At the DFT (PBEsol) level, rhombohedral ScBi2FeO6 (R3) (remark: not the ground state) shows a hole effective mass (harmonic mean over directions) of 3.062 m0, a Hill-averaged shear modulus G_H of 43.04 GPa, a Young's modulus (Voigt–Reuss–Hill average) of 114.3 GPa, a C11 of 216.4 GPa, a C12 of 123.6 GPa and a C13 of 57.98 GPa.